First-principles data

Q: What does RPBE on r2SCAN geometries give for Be in solid solution in tantalum in Im-3m, no. 229 (remark: the same calculation in r2SCAN missed its lab check)?
A: The equilibrium activation energy for diffusion by the interstitial mechanism, relative to its most stable site is 1.71 eV.